Calculated properties

We ran PBEsol+D3 on CdHgTe2 (space group #31) and found that its atomic volume is 33.6 Å³ per atom.